DFT-PBEsol gives Mn2NiAuSb2 (R3m) a density of states within about 0.2 eV of the Fermi level of 0.285 states/eV per atom, a spin polarisation near the Fermi level of 24.53 % and a largest spin moment on one atom of 3.861 μB.
DFT-PBE gives a (100) surface slab of W2MoSi6 (~12 Å slab cut parallel to {112} of the tetragonal parent structure, with As occupying the outermost Si sites) a density of states within about 0.2 eV of the Fermi level of 0.422 states/eV per atom.
SCAN predicts that a (110) surface slab of WSi2 (thickness ~11 Å, Ta replacing the outermost W atoms) has a density of states within about 0.2 eV of the Fermi level of 0.462 states/eV per atom.
DFT (LDA) gives B2 RuAl (Pm-3m, #221) a density of states within about 0.2 eV of the Fermi level of 0.802 states/eV per atom and a mean Fermi velocity of 5.525 10⁵ m/s.